monoclinic zirconium(IV) oxide (P2₁/c), vacancy on the Zr sublattice (V_Zr), charge -3, spin 1/2, about C1 symmetry, nucleus: Zr with 7 O at 1.92 to 2.32 Å, 2.12 Å from the atom with the most spin | r²SCAN on HSE06 geometries (remark: this charge is never the stable one) | C_Q(⁹¹Zr): -31.6 MHz | atomic spin population (Voronoi partitioning): -0.013 electrons